{"compound": "HgAg2Br2I2", "space_group": "P1", "method": "PET-OMat-S (machine-learned potential)", "remark": "without LO-TO splitting", "ω_max(Γ) [cm⁻¹]": 132}
{"compound": "AuRuTi4", "space_group": "P4/mmm", "system": "+1.2% [001] uniaxial strain", "method": "MS-PBEl", "reflectance at 589 nm [%]": 59.35, "n at 589 nm": 3.778, "absorption index k at 589 nm": 3.788, "n at 193 nm": 1.154, "absorption index k at 193 nm": 2.402}
{"compound": "SnBeGe2As4", "space_group": "I-42m", "method": "PET-MAD-S 1.6 (machine-learned potential)", "V/N [A^3/atom]": 23.9}
{"compound": "Nb5Ta4Co", "space_group": "P4/mmm", "method": "SOGGA11", "DOS within ~0.2 eV of EF [states/eV per atom]": 1.219}
{"compound": "Ta8Nb2VMo", "space_group": "I4/mmm", "method": "SevenNet-0 (machine-learned potential)", "formation energy from the elements [eV per atom]": -0.07}
{"compound": "RuNi3Al4", "space_group": "P4/mmm", "method": "RPA@r2SCAN", "formation energy from the elements [eV per atom]": -0.64}
{"compound": "CuPt", "space_group": "Pm-3m", "method": "GW (G0W0@PBEsol)", "calculated bandgap energy [eV]": 0.00}
{"compound": "C16H8O3", "space_group": "P212121", "method": "r2SCAN+D3(BJ)", "V/N [A^3/atom]": 9.9}
{"compound": "CdAg2GeSe2Te2", "space_group": "P1", "method": "PET-MAD-S 1.6 (machine-learned potential)", "incompressibility [GPa]": 39}
{"compound": "SnRh2Ba", "space_group": "P63/mmc", "method": "hybrid DFT (HSE06)", "formation energy from the elements [eV per atom]": -0.60}
{"compound": "Si3Ge5", "space_group": "P-43m", "method": "PET-OMat-S (machine-learned potential)", "lowest q = 0 optical phonon frequency ν_opt (minus sign if imaginary) [cm⁻¹]": 89.35}
{"compound": "CuCs2Cl3Br", "space_group": "I4mm", "method": "DFT (LDA)", "DOS within ~0.2 eV of EF [states/eV per atom]": 0.500}
{"compound": "PbRbGeO3F", "space_group": "P-6m2", "method": "SevenNet-l3i5 (machine-learned potential)", "V/N [A^3/atom]": 20.9}
{"compound": "AlRhZr", "space_group": "P-62m", "method": "OFR2", "V/N [A^3/atom]": 16.9}
{"compound": "C2H5AsO2", "space_group": "P1", "system": "pressure: 4 GPa", "method": "PBEsol+D3(BJ)-ATM+SOC", "V/N [A^3/atom]": 8.7}
{"compound": "CuLa3", "space_group": "Pnma", "system": "-0.75% biaxial strain parallel to (001)", "method": "DFT (r2SCAN)", "length of lattice vector a [angstrom]": 7.095, "lattice parameter b [angstrom]": 10.40, "c-axis length [angstrom]": 6.776, "theoretical density [g cm⁻³]": 6.378, "⟨dNN⟩ [angstrom]": 2.976, "shortest bond length from Cu to its first coordination sphere [angstrom]": 2.960}